Simulation summary

At the r2SCAN level, a (10-13)-oriented Mn2Ni3In surface (P-3m1, No. 164) shows a surface formation energy of 1.65 J/m². At the r2SCAN level, LiHg2GaS4 (Pmn21) shows a shear modulus G of 18 GPa and an E of 49 GPa. According to r2SCAN+U, Co3Mn4O14 (Cc, No. 9) has a density ρ of 4.34 g cm⁻³ and an E_hull (compound itself excluded from the hull) of 121 meV per atom. According to derived from a search for surface states (r2SCAN), LuYO3 (R-3) has a fraction of the bulk semilocal band gap retained at the surface of 77 %.